With r2SCAN+rVV10, we obtain for H2S on a hydroxylated hexagonal La2O3(0001) slab with 10.0 surface OH per nm² (coverage 0.83 per nm², intact) (remark: one of several forms of this termination; the surface is metastable, as it has a lower form; at best metastable, as a reacted form is lower in r2SCAN+rVV10) a shortest bond from adsorbate S to surface La of 3.58 Å, a shortest hydrogen bond donated by the adsorbate's S-H group, H···O distance of 1.97 Å and a largest S-H bond length change, adsorbed minus free molecule of 0.032 Å.